First-principles data

Formula & Case & Functional & Remark & Result \\
\hline
gaseous NbF & name: niobium monofluoride & B2GP-PLYP-D3(BJ)//ωB97X-D3(BJ) & not checked against measurements; a ground state's spin is unsure & electron affinity E(optimized neutral) − E(optimized anion) 0.86 eV; VDE (anion) 0.89 eV \\
gaseous GaCl(NMe3) & name: chloro(trimethylamine)gallium & CCSD(T)//ωB97X-D3(BJ) & not checked against measurements; more diffuse functions might bind the anion more; the ion is at best metastable; a dipole-bound anion wouldn't show in this basis & electron affinity E(optimized neutral) − E(optimized anion) -0.11 eV \\
gaseous GaCl(NC4H8) & name: chloro(pyrrolidino)gallium & ωB97M-V//ωB97X-D3(BJ) & not checked against measurements & electron affinity E(optimized neutral) − E(optimized anion) 2.43 eV \\
gaseous SeOCl & name: chlorooxoselenium & ωB97M-V//ωB97X-D3(BJ) & a ground state's spin is unsure & electron affinity E(optimized neutral) − E(optimized anion) 2.12 eV \\
gaseous nPrSH & name: 1-propanethiol & r2SCAN-D4//ωB97X-D3(BJ) & not checked against measurements; the ion is at best metastable & electron affinity (adiabatic, anion in loosely held pieces) -0.43 eV; VDE (fragmented anion, loosely held together) 2.29 eV \\
gaseous GeH(OMe)3 & name: trimethoxygermane & r2SCAN-D4//ωB97X-D3(BJ) & not checked against measurements; the ion is at best metastable & electron affinity E(optimized neutral) − E(optimized anion) -0.05 eV; VDE (anion) 1.84 eV \\
gaseous SnH3(NHtBu) & name: (tert-butylamido)trihydridotin & B2GP-PLYP-D3(BJ)//ωB97X-D3(BJ) & not checked against measurements; the ion is at best metastable & electron affinity E(optimized neutral) − E(optimized anion) -0.34 eV; VDE (anion) 1.07 eV \\
gaseous AlF3(NHMe2) & name: (dimethylamine)trifluoroaluminium & ωB97M-V//ωB97X-D3(BJ) & not checked against measurements; the ion is at best metastable; a dipole-bound anion wouldn't show in this basis & electron affinity (adiabatic, anion in loosely held pieces) -0.76 eV \\
gaseous Rh(C4H6) & name: (butadiene)rhodium & CCSD(T)//ωB97X-D3(BJ) & not checked against measurements; a ground state's spin is unsure & electron affinity E(optimized neutral) − E(optimized anion) 0.65 eV; VDE (anion) 0.83 eV \\
gaseous SiHBr3 & name: tribromosilane & PBE0-D3(BJ)//ωB97X-D3(BJ) & not checked against measurements & electron affinity E(optimized neutral) − E(optimized anion) 1.05 eV; VDE (anion) 2.79 eV \\
gaseous SiHF2Cl & name: chlorodifluorosilane & B2GP-PLYP-D3(BJ)//ωB97X-D3(BJ) & the ion is at best metastable & electron affinity E(optimized neutral) − E(optimized anion) -0.21 eV \\
gaseous MoCl4(OMe2) & name: tetrachloro(dimethyl ether)molybdenum & ωB97M-V//ωB97X-D3(BJ) & not checked against measurements & electron affinity E(optimized neutral) − E(optimized anion) 2.81 eV \\